[hybrid DFT (HSE06)] BaSb3 (P21/c): theoretical smallest direct gap = 1.133 eV
[HSE12s] CH3F (P21/c): theoretical smallest direct gap = 9.422 eV
[TASK] Ni4In (Imma): theoretical band gap = 0.00 eV
[DFT-PBEsol] BeAg2GeSe4 (Ama2): energy of formation = -0.21 eV per atom
[DFT (LDA)] CH3F2NOS (P-1), at p = 0.5 GPa: theoretical smallest direct gap = 5.157 eV
[DFT-PBEsol] MgCdCoAs2O8 (P1), -0.8% equibiaxial strain in (001): lattice constant a = 5.233 Å, lattice constant b = 5.236 Å, lattice constant c = 6.809 Å, density = 4.818 g/cm³, mean distance to the nearest neighbour = 1.789 Å, shortest distance from Mg to its first shell of neighbours = 1.966 Å
[DFT-PBEsol] MnAgIn2Te4 (I-42m), -3% equibiaxial strain in (001): volume = 32.4 Å³ per atom
[WC] La4Au3Pb (Pmm2): energy of formation = -0.68 eV per atom